First-principles data

At the PET-OMat-S (machine-learned potential) level, Lu₂Pd₆Sc₃Y (space group Immm) (under uniaxial strain of +1% in the [001] direction) shows a volume of 19.6 Å³/atom.
According to rVV10, Ta2MoS5Se (space group Cm) has a volume of 19.9 Å³/atom.